First-principles data

[EAM (force field)] Co4Ag3Pd (space group R-3m): bulk modulus = 167 GPa
[PET-OMAD-S+D3(BJ) (machine-learned potential)] ordered CdSe0.8Te0.2 (space group I-4m2): bulk modulus = 53 GPa
[SevenNet-0 (machine-learned potential)] PdNiSi2 (space group Pmn21) (remark: doubtful: it relaxed to a cell whose proportions differ from the given one's by over 8%): bulk modulus = 150 GPa
[PET-OMat-S (machine-learned potential)] Ti8Mn4BeOs3 (space group Pm-3m): bulk modulus = 180 GPa
[GGA-PBEsol] ordered Mg0.5Zn0.5GeO3 (space group R3): bulk modulus = 179 GPa
[GGA-PBEsol] TaNb3C4 (space group Pm-3m): bulk modulus = 328 GPa
[PET-OMat-S (machine-learned potential)] CoPdNi (space group P3m1): bulk modulus = 182 GPa
[PET-MAD-S 1.6+D3(BJ) (machine-learned potential)] ZrS3 (space group P21/m): bulk modulus = 38 GPa
[PET-OMAD-S (machine-learned potential)] PdAuPb4 (space group I422): bulk modulus = 64 GPa
[PET-OMat-S (machine-learned potential)] Mo4AlCrN6 (space group R3): bulk modulus = 311 GPa
[SevenNet-0 (machine-learned potential)] Cd4Se3S (space group P-43m): bulk modulus = 46 GPa
[PET-MAD-S 1.6 (machine-learned potential)] Al3Ga3As4P2 (space group Cm): bulk modulus = 70 GPa
[PET-OMAD-S (machine-learned potential)] TiSnAs2Te2 (space group Imm2): bulk modulus = 59 GPa
[GGA-PBE] ZrTiN2O (space group Cc): bulk modulus = 185 GPa
[MACE-MPA-0 (machine-learned potential)] YMn6Sn2Ge4 (space group P-6m2): bulk modulus = 85 GPa
[MACE-MPA-0 (machine-learned potential)] GeCO4 (space group Cc): bulk modulus = 44 GPa